| Crystal | Symmetry | Case | Theory | Result |
|---|---|---|---|---|
| Al3Cu | #221 | - | PET-OMat-S (machine-learned potential) | shear modulus (Hill average) 26.87 GPa; Young's modulus (Hill average) 74.30 GPa; energy relative to the C2/m structure 26.82 meV/atom; Poisson's ratio (Hill average) 0.383; longitudinal speed of sound in a polycrystal 5.956 km/s; transverse speed of sound in a polycrystal 2.595 km/s |
| Pd3Nb2Se8 | Pbam | +2% biaxial strain in the (001) plane | r²SCAN | volume 24.3 Å³ per atom |